## baddeleyite-type HfO₂, complex formed by substitutional Y on the Hf site and substitutional N on the O site, in its lowest form at each charge
HSE06 results
remark: not checked against measurements
charge-state transition level (3+/4+) referenced to the VBM: 0.70 eV
rate of change with pressure of ET − EV for the (+4/+3) level: -27 meV/GPa
pressure coefficient of EC − ε(+4/+3): 27 meV/GPa

## clean α-Al₂O₃(11̄02) surface, surface Al atom (bonded to 5 O, and to Cl of the adsorbate; 0.2 Å below the adsorbate-free surface's top heavy atom; one of 2 alike) beside intact adsorbed HfCl4, coverage 0.82 per nm²
PBEsol ΔSCF on r2SCAN+rVV10 geometries results
remark: its lab check passed, but had no case like this
Al 2p3/2 binding energy shift relative to the substrate peak: 0.04 eV